Calculated properties

Cd4Cu4S7Se in P3m1 | PET-OMAD-S (machine-learned potential) | elastic constant C44: 10.62 GPa | Poisson's ratio (Hill average): 0.404 | longitudinal speed of sound in a polycrystal: 4.154 km/s | transverse speed of sound in a polycrystal: 1.668 km/s | elastic Debye temperature: 204.6 K
Cd3Hg2Zn3S8 in P3m1 | Stillinger-Weber (force field) | elastic constant C44: 29.33 GPa | Poisson's ratio (Hill average): 0.307 | longitudinal speed of sound in a polycrystal: 4.791 km/s | transverse speed of sound in a polycrystal: 2.529 km/s | elastic Debye temperature: 296.6 K